Q: What does HSE06 ΔSCF on r2SCAN geometries give for a defect pair of interstitial oxygen and a tungsten dopant on an indium site in monoclinic GaInO4Zn (P2/m) (Ga and Zn ordered in rows, charge +1, on the In site with 6 O at 2.17 to 2.23 Å, atom: O with 1 W at 1.99 Å, 2 In at 2.08 Å and 4 O at 2.29 to 2.39 Å, part of the defect) (remark: such values missed their lab check)?
A: The O 1s binding energy minus its site-averaged value in the defect-free lattice is 0.00 eV.

Q: What does PBEsol ΔSCF on r2SCAN geometries give for a defect pair of a missing silicon atom and a sulfur dopant on an oxygen site in alpha-quartz O2Si (P3221) (charge +2, atom: O with 3 Si at 1.77 to 1.82 Å, 1.8 Å from the defect) (remark: such values missed their lab check; an unsure alignment)?
A: The O 1s XPS chemical shift relative to the defect-free host is 3.37 eV.

Task: estimate the LAK ΔSCF on r2SCAN geometries result for an O atom (neighbours Ga at 1.81 Å (which has 4 O), Ga at 1.93 Å (5 O), Zn at 1.94 Å (4 O)) in gallium zinc oxide (amorphous, 1 Ga per 1 Zn) (defect-free, quenched sample 2) (remark: not checked against measurements; a learned potential made the glass).
Answer: oxygen 1s core-level binding energy minus its mean value in the film without defects -0.27 eV

Q: What does r2SCAN ΔSCF on r2SCAN+rVV10 geometries give for an O atom (in C6H15O3Si; bonded to C and Si; one of 3 alike) of the adsorbed product of the step Si-H* + Si(OEt)4 → Si-Si(OEt)3* + EtOH on Si(100)-(2×1) with two H atoms per dimer, one at each end (coverage 0.85 per nm²) (remark: not checked against measurements; the product may have lower forms)?
A: The O 1s core-level shift (CLS) referenced to O bonded to C and Si in gas-phase tetraethoxysilane is -0.98 eV, the initial-state part of the O 1s shift (relative to O bonded to C and Si in gaseous Si(OEt)4) is 0.58 eV and the final-state (screening) part of the O 1s shift (relative to O bonded to C and Si in gaseous Si(OEt)4) is -1.56 eV.

Q: What does r2SCAN ΔSCF on HSE06+D3(BJ) geometries give for an O atom (bonded to 1 H at 0.97 Å and 2 Al at 1.76 to 1.96 Å; 2.1 Å into the amorphous Al2O3 from the interface) in a stack of amorphous Al2O3 on single-layer MoS2 (remark: atoms' shifts narrowly missed their lab check; one small model of the interface)?
A: The O 1s chemical shift from the average binding energy in the bulk-like region of the amorphous Al2O3 is 1.00 eV.